First-principles data

Crystal  Space group  Theory  Density of states effective mass for electrons [m_0]  Effective density of states at the conduction band edge at 300 K [per cm³]  Energy of the next same-spin conduction band above the lowest conduction band [eV]  Energy offset to the CBM of the other spin channel [eV]  Hole mass [m_0]  Valence band DOS mass [m_0]
Co2Fe3Ti(PO4)6  R3  r²SCAN+U  7.8  5.4e+20  1.02  2.57  9.1  6.8